Q: What does HSE06 hybrid DFT give for CdO₆Ra₂Se in Fm-3m, no. 225 (remark: doubtful)?
A: The harmonic average of the effective mass of holes over crystal directions is 2.182 mₑ.

Q: What does SevenNet-0 (machine-learned potential) give for KNaO₄Se in I-4, no. 82?
A: The V/N is 21.3 A^3/atom.

Q: What does DFT (PBEsol) give for Sc₃AlC (scandium aluminum carbide) in Cmmm, no. 65 (at the lattice parameters of Sc₃AlO) (remark: doubtful)?
A: The λ is 0.282 and the electron mean free path (EMFP) at 300 K is 3.870 nm.

Q: What does r²SCAN+D3(BJ)-ATM give for BaSrCaF6 in Imm2?
A: The effective mass of electrons is 0.54 mₑ.

Q: What does r2SCAN meta-GGA give for ScInW2N6 in Pm (-1% biaxial strain in the (100) plane)?
A: The V/N is 14.0 A^3/atom.

Q: What does PET-MAD-S 1.6 (machine-learned potential) give for Ge₂Si₃Sn₅ in R3m, no. 160 (under 2 GPa pressure)?
A: The V/N is 27.0 A^3/atom.

Q: What does DFT-LDA give for beta-zirconium monosilicide in Cmcm, no. 63?
A: The average DOS within approximately ±0.2 eV of the Fermi level is 0.290 states/eV per atom.

Q: What does vdW-DF2 give for HfMoS₂Te₂ in P-6m2, no. 187?
A: The lowest optical phonon frequency at Γ (imaginary shown as negative) is 16.88 cm⁻¹.

Task: estimate the r2SCAN meta-GGA result for InAlS₂ (indium aluminum sulfide) in I4/mcm, no. 140.
Answer: ΔEf -1.02 eV per atom

Q: What does MACE-MPA-0 (machine-learned potential) give for La₂Cu₂Al₅Ga intermetallic in Amm2, no. 38?
A: The bulk modulus B0 is 78 GPa.

Q: What does PET-OMat-S (machine-learned potential) give for HgCdZn2Se4 in Pmm2?
A: The bulk modulus B0 is 49 GPa.

Task: estimate the DFT-LDA result for Ag2CdSiSe4 in I-42m.
Answer: ΔEf -0.29 eV per atom

Task: estimate the PET-OMat-S (machine-learned potential) result for cobalt distannide in I4/mcm, no. 140 (uniaxial [100] strain of -1.2%).
Answer: lowest optical phonon frequency at Γ (imaginary shown as negative) 97.18 cm⁻¹

Q: What does rVV10 give for V2O5 in P-1 (-2% uniaxial strain along [100])?
A: The strain energy Es is 0.503 meV per atom and the uniaxial stress (tension positive) is -0.646 GPa.

Task: estimate the HLE16 result for Li₄SSe₃ in P3m1, no. 156.
Answer: effective mass of electrons 0.46 mₑ

Task: estimate the r²SCAN+SOC result for HfGe2 in Cmcm.
Answer: average DOS within approximately ±0.2 eV of the Fermi level 0.261 states/eV per atom